Task: estimate the HSE06 hybrid DFT result for an O vacancy with added NH near the a-HfO$_{2}$/a-In$_{2}$O$_{3}$ interface (2.0 Å deep in a-HfO$_{2}$, measured from interface 1) (remark: one site in one model; one charge is only metastable; the passivant doesn't stay bonded at the defect; includes a wider rearrangement of the stack; this method missed its lab check).
Answer: defect level (+2/+1) above E$_{V}$ of a-In$_{2}$O$_{3}$ 2.39 eV